{"compound": "HfZrC2", "space_group": "P4/mmm", "method": "rev-vdW-DF2", "remark": "doubtful: it includes the strain energy of another functional's geometry", "E_mix (ref. ZrC and HfC, both Fm-3m) [meV/atom]": 6.908}